Simulation summary

* Sn2HfSiO6 (space group R3): rVV10 B_0 46 GPa
* indium antimonide-IV (space group Cmcm), Na atom occupying an In lattice site (site 1 of 2), 1 in 12: WC (remark: doubtful) DOS within ~0.4 eV of E_F 0.366 states/eV per atom